Computed values

According to revPBE, HfZr3O8 in P-4m2, #115 (+1.6% equibiaxial strain in (001)) has an electron effective mass of 0.85 m_e.

According to LDA, Sr2AlNbO6 in P4/mmm, #123 has an electron effective mass of 0.39 m_e.

At the r²SCAN level, SnGe2SiO8 in Pmmn, #59 shows an electron effective mass of 0.28 m_e.

At the PBEsol level, BaCa7Zn4S12 in Pm, #6 shows an electron effective mass of 0.52 m_e.

According to PBEsol, HgZn3S4 in P3m1, #156 (-1.5% equibiaxial strain in (0001)) has an electron effective mass of 0.11 m_e.

According to LDA, Zn2GeSiN4 in P21, #4 has an electron effective mass of 0.28 m_e.

According to PBEsol, Si2GeN4 in P21/m (-2% uniaxial strain along [010]) (remark: doubtful) has an electron effective mass of 0.54 m_e.

At the r²SCAN level, a 2D slab of WMoS2Se2 shows an electron effective mass of 0.41 m_e.

At the PBEsol level, Sc2GaAlO6 in R3, #146 (external pressure of 10 GPa) (remark: doubtful) shows an electron effective mass of 2.95 m_e.

At the PBE level, a 2D slab of In2Ga2SSe3 (biaxially strained in plane by +0.75%) shows an electron effective mass of 0.20 m_e.

According to PBE, cubic perovskite RbMgF3 in Pm-3m has an electron effective mass of 0.48 m_e.

At the LDA level, Pb2BiTaO6 in Amm2, #38 (+2.25% shear, axes [001] and [100]) shows an electron effective mass of 0.51 m_e.

At the PBE+D4 level, wurtzite CdSe in P63mc shows an electron effective mass of 0.06 m_e. When it is measured, the electron mass is 0.13 m_e (wurtzite, 300 K).

At the PBEsol+D3(BJ) level, GaAlP2 in Cm (+1.2% uniaxial strain along [010]) (remark: doubtful) shows an electron effective mass of 0.33 m_e.

At the PBE level, Sc2O3 in R3m (+2.4% uniaxial strain along [11-20], other dimensions held) (remark: doubtful) shows an electron effective mass of 0.93 m_e.

At the PBEsol level, Pb4Zn4S7Se in Cm (remark: doubtful) shows an electron effective mass of 0.34 m_e.